With PET-OMat-S (machine-learned potential), we obtain for ordered Hg0.75Zn0.25Se in Amm2, no. 38 (under an applied pressure of 2 GPa) a min. optical phonon freq. at Γ (imag. as negative) of 15.00 cm⁻¹.

With DFT (r2SCAN), we obtain for Ba2Ag2S2Se in C2/m (-1.5% biaxial strain in the (001) plane) a min. optical phonon freq. at Γ (imag. as negative) of 53.57 cm⁻¹.

Calculations on NbRuSi in P-6m2, no. 187 (biaxially strained by +1% in the (10-10) plane) with DFT (PBEsol) yield a min. optical phonon freq. at Γ (imag. as negative) of 128.9 cm⁻¹.

Calculations on SrCaAuGa in R3m, no. 160 with DFT (PBEsol) yield a min. optical phonon freq. at Γ (imag. as negative) of 76.61 cm⁻¹, an e-ph resistivity at 300 K (I ∥ ab) of 28.94 μΩ·cm, a phonon-limited electrical resistivity ρc at 300 K of 54.30 μΩ·cm, an electron-phonon coupling constant λ of 0.427 and a conduction-electron mean free path at 300 K of 6.030 nm.

Calculations on Sn3Si6C in Imm2, no. 44 (biaxially strained by +1% in the (001) plane) with DFT (PBEsol) yield a min. optical phonon freq. at Γ (imag. as negative) of 53.58 cm⁻¹.

Calculations on Li2Cu2TiS4 in I-42m, no. 121 with DFT (r2SCAN) yield a min. optical phonon freq. at Γ (imag. as negative) of 85.70 cm⁻¹, a κl,avg (300 K) of 3.983 W m-1 K-1, a κL perpendicular to c at 300 K of 4.720 W m-1 K-1, a κph ∥ c at 300 K of 2.510 W m-1 K-1 and a mean phonon thermal conductivity κph at 300 K, excluding phonon-isotope scattering of 4.005 W m-1 K-1.

Calculations on titanium in P6/mmm, no. 191 (uniaxial ε_[0001] = +1.5%, ε⊥ = 0) with DFT-LDA yield a min. optical phonon freq. at Γ (imag. as negative) of 123.6 cm⁻¹.

With DFT (PBEsol), we obtain for InGeGaTe3 in I4mm, no. 107 (biaxially strained by +2% in the (100) plane) a min. optical phonon freq. at Γ (imag. as negative) of -35.03 cm⁻¹.

With SevenNet-0 (machine-learned potential), we obtain for MgYScNi2 in I-4m2, no. 119 a min. optical phonon freq. at Γ (imag. as negative) of 88.15 cm⁻¹.

Calculations on VPt4 in I4/m, no. 87 with DFT (r2SCAN) yield a min. optical phonon freq. at Γ (imag. as negative) of 98.27 cm⁻¹.

With PET-OMat-S (machine-learned potential), we obtain for BaGa2Si2 in P-3m1, no. 164 a min. optical phonon freq. at Γ (imag. as negative) of 27.20 cm⁻¹.

With MACE-MPA-0 (machine-learned potential), we obtain for BaCaLa2O5 in Immm, no. 71 a min. optical phonon freq. at Γ (imag. as negative) of -133.7 cm⁻¹.

With PET-OMat-S (machine-learned potential), we obtain for Cd2MgS3 in P63mc a min. optical phonon freq. at Γ (imag. as negative) of 28.24 cm⁻¹.

With hybrid DFT (HSE06), we obtain for ZrIr2Zn in P4/mmm, no. 123 (biaxially strained by -0.75% in the (110) plane) a min. optical phonon freq. at Γ (imag. as negative) of 133.3 cm⁻¹.

With DFT (PBEsol), we obtain for TiMoN in P31m, no. 157 a min. optical phonon freq. at Γ (imag. as negative) of 167.7 cm⁻¹, an e-ph resistivity at 300 K (I ∥ ab) of 54.32 μΩ·cm, a phonon-limited electrical resistivity ρc at 300 K of 30.43 μΩ·cm, an electron-phonon coupling constant λ of 0.396 and a conduction-electron mean free path at 300 K of 4.014 nm.

With PET-MAD-S 1.6 (machine-learned potential), we obtain for ordered Cs0.75Rb0.25Au in Pm-3m, no. 221 a min. optical phonon freq. at Γ (imag. as negative) of 18.70 cm⁻¹.